| Crystal | Case | Method | Remark | Energy change on ligand uptake [eV] |
|---|---|---|---|---|
| LaCl3(10-10) | reaction La* + Cl* + C2H6(g) → La(C2H5)* + HCl(g) at a top La atom (originally bonded to 8 Cl), 1.96 nm² cell | HSE06-D3(BJ)//r2SCAN+rVV10 | not checked against measurements | 2.86 |
| amorphous HfF4 | reaction Hf(NMe2)3* + F* + HNMe2(g) → Hf(NMe2)4* + HF(g) at a top Hf atom (originally bonded to 6 F), 1.39 nm² cell | rev-vdW-DF2//r2SCAN+rVV10 | not checked against measurements; a state may be metastable; one site of one small amorphous model | 1.68 |